r2SCAN-D4/SMD//B3LYP-D4 gives the aqueous oxidation of the Si-Ge bond of Si(OH)2-Ge on an edge of a ten-atom cage cut from silicon and capped with H, as on a (100) face, with Si elsewhere (a cluster model of SiGe) by peracetic acid (3 further explicit waters, etchant at 1 mol/L, multistep oxidation) (remark: this method missed its lab check) a ΔG(separated reactants → reactant complex) at 25 °C of 5.4 kJ/mol, an activation free energy ΔG‡ from the isolated reactants to TS1 at 25 °C (H transfer with formation of the Si-O bond) of 53.8 kJ/mol, a Gibbs energy of the addition intermediate at 25 °C measured from the isolated reactants of 48.1 kJ/mol, a Gibbs energy at 25 °C of the 2nd TS (forming bond Ge–O, breaking bonds Si–Ge and O–O) minus that of the separated reactants of 40.5 kJ/mol and a product-complex free energy at 25 °C, referenced to the free reactants of -431.2 kJ/mol.

hybrid DFT (HSE06) predicts that a Ge dangling bond (backed by two Si and one Ge) with P in place of the Ge near the interface of SiO2 on relaxed Si0.5Ge0.5(001) (0.9 Å into the Si0.5Ge0.5 from interface 1) (remark: one site in one model) has a total spin magnetisation in charge state 0 of 0.00 μB, a d_min of the P atom (bond to Si, q = 0) of 2.291 Å and an IAO partial charge on P (charge state 0) of -0.28 e.

transition-state theory with Eckart tunneling on r2SCAN-D4//ωB97X-D3(BJ) gives the gas-phase ligand exchange Ir(EtCp)(CO)2 + Al(CH3)3 → Ir(CH3)(CO)2 + Al(EtCp)(CH3)2 (remark: not checked against measurements) a log10 k at 100 °C (high-pressure limit, k in cm³ molecule⁻¹ s⁻¹) of -30.7, a log10 k at 200 °C (high-pressure limit, k in cm³ molecule⁻¹ s⁻¹) of -27.0, a log10 k at 300 °C (high-pressure limit, k in cm³ molecule⁻¹ s⁻¹) of -25.0 and a log10 k at 400 °C (high-pressure limit, k in cm³ molecule⁻¹ s⁻¹) of -23.5.

optB88-vdW//rev-vdW-DF2 gives SiH₄ adsorbed on the Si-terminated (111) face of C54-type TiSi₂ after preadsorption of 15.4 F atoms per nm² (1.36 nm² cell) (remark: the same calculation in rev-vdW-DF2 missed its lab check on clean surfaces; the surface itself rearranges; the layer rearranges into a lower form than its reference; the layer has a lower arrangement that the search missed; may include a further rebuilding of the surface) an E_ads (negative if bound) of -0.35 eV.

DD-PBE0 on HSE06 geometries predicts that a defect pair of Be substituting for B and Be substituting for B in hexagonal BN (at the measured lattice, charge 0, spin 1, about C1 symmetry, nucleus: Be with 3 N at 1.60 to 1.65 Å, part of the defect, 1.6 Å from the atom with the most spin) has an A_iso(⁹Be) of 5.00 MHz, a dipolar hyperfine coupling constant T of ⁹Be (A∥ = a_iso + 2T) of -0.70 MHz, an e²qQ/h (⁹Be) of 1.51 MHz and a local spin population from Voronoi analysis of 0.007 electrons.

r2SCAN+rVV10 predicts that the etch step (*C)3Si• + C2F6(g) → (*C)3SiF + CF3(CF2)(g) (the dangling bond taking F from C2F6) on 4H-SiC(0001), with one H on each top Si atom (0.98 nm² cell) (remark: on the hexagonally stacked one of this polytype's two terraces) has a vacuum-aligned HOMO level of the starting slab of -5.37 eV, an E_LUMO − E_vac of the slab before reaction of -3.63 eV and an outward dipole moment of the cell at the TS relative to the unreacted surface of 0.05 e Å.

ωB97M-V/SMD//B3LYP-D4 predicts that the rupture of the Ti–N bond of Ti(OH)₃-NH₂ (a molecular model of the oxidised surface of titanium nitride) by the HF₂⁻ anion in water (3 further explicit waters, etchant at 1 mol/L, a path on which the metal first binds the new group) (remark: this method missed its lab check; includes the metal's uptake of water; the metal may hold too few waters) has a ΔG(separated reactants → reactant complex) at 25 °C of -10.9 kJ/mol, a free energy of intermediate 1 (bond not yet cleaved, new ligand other than water bound to the metal) at 25 °C with respect to the separated reactants of -42.5 kJ/mol and a relative free energy of TS2 at 25 °C (Ti-F bond formation, separated reactants taken as zero) of -26.8 kJ/mol.

r2SCAN+rVV10 gives the reaction Si-Si + H2 → Si-H + H-Si of one molecule with one Si-Si bond in Si₅₂N₅₆H₁₆ model of Si-rich a-SiN:H with 13% hydrogen content (at one 2.37 Å bond picked as typical, with the attacked Si bonded to 2 N and 2 Si, and the leaving Si to 1 H, 2 N and 1 Si at angles of 100°, 114° and 119° to the bond, with the molecule beside it, before it reacts) (remark: the glass is a bond-switching model) a Bader charge on the attacked Si atom of 1.56 e, a partial charge (Bader) on the leaving Si of 2.04 e, a Bader charge q of the attacking H from the incoming molecule of 0.02 e and an AIM charge on the hydrogen atom being transferred of -0.04 e.